Calculated properties

Within r²SCAN, Sn incorporated on the Ga sublattice (site 2 of 2) in GaAl₃As₄ (space group P3m1) (Sn doping level: 12.5%) is found to have a unit-cell parameter a of 4.025 Å, a lattice parameter c of 26.37 Å, a ⟨dNN⟩ (dopant site, 4-fold coordination) of 2.626 Å and a lattice volume change on a per-atom basis of 1.172 %.
The neutral Ni vacancy (12-fold site) in LaNi₆Si₄ (space group P6̄m2) (33-atom supercell) was studied in r²SCAN, where its mean outward NN displacement Δr around the defect equals -0.011 Å and its max. displacement of host atoms equals 0.105 Å.
Within HSE06, a (112̄0)-oriented AcGaF₆ surface (space group R3̄m) (10.7 Å thin film) is found to have an ionization potential of 10.62 eV.
Within r²SCAN, Hf₄Zr₃C₇ (space group R3̄m) is found to have a N(E) within ~0.4 eV of EF of 0.133 states/eV per atom.
Nb incorporated on the Ta sublattice in TaWGe (space group P31m) (1 out of 9) was studied in r²SCAN, where its unit-cell parameter a equals 7.052 Å, its lattice parameter c equals 3.331 Å, its ⟨dNN⟩ (dopant site, 13-fold coordination) equals 2.937 Å and its lattice volume change on a per-atom basis equals 0.089 %.
Within GGA-PBEsol, a (100) film of TaW4Mo4 (about 10 Å thick (on the ordered crystal's own axes)) is found to have a unit-cell parameter a of 3.153 Å, a unit cell dimension b of 9.467 Å, a mean nearest-neighbor separation of 2.634 Å and a vertical distance between the top and bottom atoms of 7.696 Å.
Within r²SCAN, Sr₃Al₂SnO₉ (space group P3̄m1) is found to have a unit-cell parameter a of 5.497 Å, a lattice parameter c of 6.750 Å, a density of 5.447 g/cm3, a mean nearest-neighbor separation of 2.070 Å and an average distance from Sr to its 12 nearest neighbors of 2.752 Å.
a (110)-oriented Ba₂LaRhO₆ surface (space group Fm3̄m) (12.0 Å thin film) was studied in r2SCAN+D3(BJ), where its total magnetic moment per atom equals 0.20 Bohr magnetons per atom.
TaWCo3 (space group Cc) was studied in HSE06 (remark: doubtful: it includes the strain energy of another functional's geometry), where its mixing energy relative to Ta₂Co₃ and W₂Co₃ in the Fdd2 structure equals -10.50 meV atom⁻¹.
The (010) surface of La3RuSn (space group P21/m) (3.6 Å film) was studied in HSE06 (remark: doubtful: it includes the strain energy of another functional's geometry), where its E_surf equals 0.91 J/m².
Within rev-vdW-DF2, Ti2WMoC3 (space group P1) is found to have a N(E) within ~0.4 eV of EF of 0.367 states/eV per atom.
a (110)-oriented Ba₅Ag surface (space group P4/mmm) (8.8 Å thin film) was studied in r2SCAN+SOC (remark: doubtful: it includes the strain energy of another functional's geometry), where its E_surf equals 0.34 J/m².